Formula; Theory; Remark; Result
a-Te0.7Si0.3; r²SCAN+rVV10; a learned potential made the glass; "harmonic lattice specific heat CV at 100 K 0.172 J g⁻¹ K⁻¹; harmonic lattice specific heat CV at 150 K 0.202 J g⁻¹ K⁻¹; harmonic lattice specific heat CV at 200 K 0.219 J g⁻¹ K⁻¹; harmonic lattice specific heat CV at 250 K 0.230 J g⁻¹ K⁻¹; harmonic lattice specific heat CV at 300 K 0.237 J g⁻¹ K⁻¹; harmonic lattice specific heat CV at 400 K 0.244 J g⁻¹ K⁻¹"
a-Ga0.45In0.36Sn0.11Zn0.08O1.515; r²SCAN+rVV10; a learned potential made the glass; "harmonic lattice specific heat CV at 100 K 0.182 J g⁻¹ K⁻¹; harmonic lattice specific heat CV at 150 K 0.266 J g⁻¹ K⁻¹; harmonic lattice specific heat CV at 200 K 0.332 J g⁻¹ K⁻¹; harmonic lattice specific heat CV at 250 K 0.381 J g⁻¹ K⁻¹; harmonic lattice specific heat CV at 300 K 0.417 J g⁻¹ K⁻¹; harmonic lattice specific heat CV at 400 K 0.463 J g⁻¹ K⁻¹"
a-Si–N–H (65 at.% Si, 16 at.% N and 19 at.% H, 2.004 g/cm3); r²SCAN+rVV10; a learned potential made the glass; "harmonic lattice specific heat CV at 500 K 0.978 J g⁻¹ K⁻¹; harmonic lattice specific heat CV at 600 K 1.02 J g⁻¹ K⁻¹"
a-HfZrMgOxNy (Hf:Zr:Mg = 80:11:9, O:N = 65:35); r²SCAN+rVV10; a learned potential made the glass; "harmonic lattice specific heat CV at 100 K 0.118 J g⁻¹ K⁻¹; harmonic lattice specific heat CV at 150 K 0.173 J g⁻¹ K⁻¹; harmonic lattice specific heat CV at 200 K 0.217 J g⁻¹ K⁻¹; harmonic lattice specific heat CV at 250 K 0.251 J g⁻¹ K⁻¹; harmonic lattice specific heat CV at 300 K 0.275 J g⁻¹ K⁻¹; harmonic lattice specific heat CV at 400 K 0.307 J g⁻¹ K⁻¹"
amorphous Fe65Al20B15; r²SCAN; a learned potential made the glass; "harmonic lattice specific heat CV at 500 K 0.545 J g⁻¹ K⁻¹; harmonic lattice specific heat CV at 600 K 0.554 J g⁻¹ K⁻¹"
a-As39S6Se55; r²SCAN+rVV10; a learned potential made the glass; "harmonic lattice specific heat CV at 100 K 0.230 J g⁻¹ K⁻¹; harmonic lattice specific heat CV at 150 K 0.275 J g⁻¹ K⁻¹; harmonic lattice specific heat CV at 200 K 0.298 J g⁻¹ K⁻¹; harmonic lattice specific heat CV at 250 K 0.310 J g⁻¹ K⁻¹; harmonic lattice specific heat CV at 300 K 0.317 J g⁻¹ K⁻¹; harmonic lattice specific heat CV at 400 K 0.324 J g⁻¹ K⁻¹"
a-Ge29Sb16Si24Te31; r²SCAN+rVV10; a learned potential made the glass; "harmonic lattice specific heat CV at 100 K 0.188 J g⁻¹ K⁻¹; harmonic lattice specific heat CV at 150 K 0.226 J g⁻¹ K⁻¹; harmonic lattice specific heat CV at 200 K 0.247 J g⁻¹ K⁻¹; harmonic lattice specific heat CV at 250 K 0.259 J g⁻¹ K⁻¹; harmonic lattice specific heat CV at 300 K 0.267 J g⁻¹ K⁻¹; harmonic lattice specific heat CV at 400 K 0.275 J g⁻¹ K⁻¹"
a-La0.49Al0.23Zr0.16Sc0.12O1.58; r²SCAN+rVV10; a learned potential made the glass; "harmonic lattice specific heat CV at 500 K 0.487 J g⁻¹ K⁻¹; harmonic lattice specific heat CV at 600 K 0.501 J g⁻¹ K⁻¹"
a-Se39Si12Te49; r²SCAN+rVV10; a learned potential made the glass; "harmonic lattice specific heat CV at 500 K 0.252 J g⁻¹ K⁻¹; harmonic lattice specific heat CV at 600 K 0.254 J g⁻¹ K⁻¹"
a-Sb9Si15Te76; r²SCAN+rVV10; a learned potential made the glass; "harmonic lattice specific heat CV at 100 K 0.170 J g⁻¹ K⁻¹; harmonic lattice specific heat CV at 150 K 0.191 J g⁻¹ K⁻¹; harmonic lattice specific heat CV at 200 K 0.202 J g⁻¹ K⁻¹; harmonic lattice specific heat CV at 250 K 0.209 J g⁻¹ K⁻¹; harmonic lattice specific heat CV at 300 K 0.212 J g⁻¹ K⁻¹; harmonic lattice specific heat CV at 400 K 0.217 J g⁻¹ K⁻¹"
La2O3-MgO-HfO2 glass (molar ratio 50.4:34.6:15); r²SCAN+rVV10; a learned potential made the glass; "harmonic lattice specific heat CV at 500 K 0.405 J g⁻¹ K⁻¹; harmonic lattice specific heat CV at 600 K 0.414 J g⁻¹ K⁻¹"
a-Ta0.6Ba0.2La0.1Si0.1O2.05; r²SCAN+rVV10; a learned potential made the glass; "harmonic lattice specific heat CV at 500 K 0.361 J g⁻¹ K⁻¹; harmonic lattice specific heat CV at 600 K 0.374 J g⁻¹ K⁻¹"